Calculated properties

When W3MoTe8 (space group P-6m2, hexagonal) (under uniaxial strain of -1.2% in the [11-20] direction) is calculated with rev-vdW-DF2, the atomic volume is 25.2 A^3/atom.
We ran r2SCAN on Ti2N2O (space group I4/mmm) (remark: doubtful) and found that its hole effective mass (harmonic mean over directions) is 0.531 mₑ.
When HfZrO4 (hafnium zirconate) (space group R-3m, rhombohedral) (at a pressure of 8 GPa) is calculated with PBE0@PBE, the calculated band gap Eg is 6.31 eV.
When Cd3BeSe4 (space group Cmmm, orthorhombic) is calculated with PET-OMat-S (machine-learned potential), the formation energy from the elements is -0.39 eV/atom.